compound & symmetry & system & theory & remark & result \\
\hline
Sb$_2$AsClBr$_2$ & Pmn2$_1$ & 2D sheet, 1 monolayer & PBE+D3(BJ) & doubtful: the cell's symmetry or starting geometry may have kept it from a lower structure & electron affinity 4.49 eV \\
niobium carbide Nb$_4$C$_5$ & I4/m & - & PET-OMat-S (machine-learned potential) & - & shear modulus (VRH average) 147.4 GPa; VRH-averaged elastic modulus E 365.6 GPa; elastic modulus C$_{11}$ 443.4 GPa; elastic modulus C$_{12}$ 101.3 GPa; elastic modulus C$_{13}$ 120.4 GPa; elastic modulus C$_{33}$ 554.6 GPa \\